BeMg3S2Se2 (R3m) was studied in DFT (r2SCAN), where its mass density equals 2.844 g/cm³, its mean NN distance equals 2.377 Å, its a-axis length equals 3.947 Å, its unit cell dimension c equals 39.46 Å and its mean Mg-site bond distance (CN = 4) equals 2.479 Å.
Within DFT (r2SCAN), TaAgGa2 (P4/mmm) is found to have a mass density of 11.05 g/cm³, a mean NN distance of 2.798 Å, an a-axis length of 4.127 Å, a unit cell dimension c of 3.778 Å and a mean Ag-site bond distance (CN = 12) of 2.838 Å.
Within DFT (r2SCAN), AuAgCo2In2 intermetallic (P3m1) is found to have a mass density of 10.79 g/cm³, a mean NN distance of 2.731 Å, an a-axis length of 4.551 Å, a unit cell dimension c of 5.598 Å and an average first-shell bond length around the Co site of 2.905 Å.
ZrNb3Os (R3m) was studied in DFT (r2SCAN), where its mass density equals 10.57 g/cm³, its mean NN distance equals 2.782 Å, its a-axis length equals 4.633 Å, its unit cell dimension c equals 14.20 Å and its mean Os-site bond distance (CN = 8) equals 2.815 Å.
Within DFT (r2SCAN), ordered In0.5Al1.5SeTe2 (Imm2) is found to have a mass density of 5.592 g/cm³, a mean NN distance of 2.818 Å, an a-axis length of 4.031 Å, a b-axis lattice constant of 5.934 Å, a unit cell dimension c of 21.45 Å and a mean Al-site bond distance (CN = 6) of 2.916 Å.
Within DFT (r2SCAN), ordered Sr6AgAl0.5In0.5 (Cmmm) is found to have a mass density of 3.383 g/cm³, a mean NN distance of 3.578 Å, an a-axis length of 8.091 Å, a b-axis lattice constant of 21.12 Å, a unit cell dimension c of 8.094 Å and a mean Al-site bond distance (CN = 8) of 3.416 Å.
Within DFT-PBEsol, TaRhCoZn intermetallic (F-43m) ((110)-plane biaxial strain: +3.6%) is found to have a mass density of 12.21 g/cm³, a mean NN distance of 2.543 Å, a minimum first-shell distance around Rh of 2.572 Å, a maximum distance from Rh to its first-shell neighbors of 2.678 Å and a perpendicular strain ε_⊥ along the (110) normal of -4.374 %.
the tungsten titanium carbide WTi4C5 (R3m) was studied in DFT (r2SCAN), where its mass density equals 6.278 g/cm³, its mean NN distance equals 2.041 Å, its a-axis length equals 3.527 Å, its unit cell dimension c equals 32.07 Å and its mean Ti-site bond distance (CN = 4) equals 2.081 Å.